Calculated properties

Task: estimate the RPBE result for interstitial B (Bᵢ) diffusion in Ni (nickel) (space group Fm-3m) (FM state, at the energy maximum along the 3D migration path, B 6-fold coordinated to Ni).
Answer: Bader charge of B 0.11 e, Bader volume of B 6.4 Å³, magnetic moment of B 0.03 μB and change in total magnetic moment from the perfect crystal -2.6 μB

Task: estimate the ωB97X-D3(BJ) result for the reactant complex of the gas-phase abstraction Rh(MeCp)(chd) + F → Rh(cyclo[C(CH2)CHCHCHCH])(chd) + HF (doublet; chd: 1,3-cyclohexadiene).
Answer: C-H distance (bond that the reaction breaks) 1.10 Å, C-H Mayer bond order (bond that the reaction breaks) 0.95, F-H distance (bond that the reaction forms) 2.56 Å and F-H Mayer bond order (bond that the reaction forms) 0.00

Q: What does LAK on r2SCAN geometries give for an O atom (bonded to 4 In; 3.56 Å from the defect) at interstitial H (charge +1; as a hydroxyl; nearest metals Zn at 2.4 Å, Zn at 2.5 Å, In at 2.6 Å, Zn at 2.6 Å and Zn at 3.0 Å) in amorphous InZnO_x (In/Zn = 2/1) (remark: such values missed their lab check; a learned potential made the glass)?
A: The quadrupole coupling C_Q of ¹⁷O is 4.34 MHz.

Q: What does r²SCAN give for B3-type GaN with cation-site occupancies of 16.7% Mg and 16.7% Ge (cell and ions relaxed to zero stress, single Ga₃₂Mg₈Ge₈N₄₈ SQS cell) (remark: the same calculation in HSE06 missed its lab check)?
A: The calculated band gap (counting any defect levels) is 1.94 eV.

Task: estimate the r²SCAN result for a Pd dopant on a Nb site in Nb₂N (diniobium nitride) (space group P-31m) (remark: not checked against measurements).
Answer: solution energy (against bulk Pd and bulk Nb) 2.34 eV

Q: What does r²SCAN give for SiC (silicon carbide) (space group F-43m) (uniaxial strain ε_zz, z ⊥ (111), ε_xx = ε_yy = ε_xy = 0)?
A: The distance between the Si-C neighbours that the load stretches most (at 0% tensile strain) is 1.886 Å, the distance between the Si-C neighbours that the load stretches most (at 1.2% tensile strain) is 1.903 Å, the distance between the Si-C neighbours that the load stretches most (at 3% tensile strain) is 1.932 Å, the distance between the Si-C neighbours that the load stretches most (at 6% tensile strain) is 1.987 Å, the distance between the Si-C neighbours that the load stretches most (at 9% tensile strain) is 2.051 Å and the distance between the Si-C neighbours that the load stretches most (at 12% tensile strain) is 2.128 Å.

Q: What does HSE give for a Sr vacancy in antiferrodistortive STO (overall spin moment 1 μB when the defect charge is -1, 0 μB when it is -2) (remark: one charge is never the lowest (negative U); depends on the cell's size; may include a distortion of the host itself)?
A: The mass-weighted displacement ΔQ between the charge states (-1/-2) is 5.20 amu^½ Å and the largest displacement of an atom between the charge states (-1/-2) is 0.26 Å.

Task: estimate the LAK on r2SCAN geometries result for an H atom (neighbours Ga at 1.55 Å (which has 3 O); nearest O at 2.48 and 2.55 Å) at an O vacancy holding one H (charge -1; as H on metal; the missing O was bonded to 1 In and 2 Ga; nearest metals Ga at 1.6 Å, In at 1.7 Å, Ga at 2.1 Å, In at 3.5 Å and In at 3.6 Å) in amorphous In-Ga-Zn oxide (In:Ga:Zn = 4:1:1) (remark: such values missed their lab check, which had only other elements; a learned potential made the glass; it may ionize in a larger cell; metals trap two of the electrons, and in HSE06 such forms are almost never as stable as charge +1).
Answer: quadrupole coupling C_Q of ²H 0.080 MHz and field-gradient asymmetry η 0.04